DFT results

| crystal | symmetry | theory | result |
|---|---|---|---|
| C5H3ClCuNS | P21/c | HSE06 hybrid DFT | calculated VBM–CBM gap 2.26 eV |
| CaMg6Ag6 | Immm | r2SCAN meta-GGA | density of states at the Fermi energy 0.40 per eV per atom |
| CrPaSe4 | C2/c | r2SCAN meta-GGA | electron m* at 14° relative to [101] 0.95 m₀; electron m* at 3° relative to [10−1] 2.1 m₀; b-axis electron effective mass 5.1 m₀ |
| NaTlTcF6 | P-31c | r2SCAN meta-GGA | basal-plane hole effective mass 17 m₀ |